SnSi2GeO8 [C2, No. 5] | rSCAN (remark: doubtful: it includes the strain energy of another functional's geometry) | ΔEf: -2.3 eV per atom
Ga2AlBP4 [P3m1] | DFT (PBEsol) | ΔEf: -0.2 eV per atom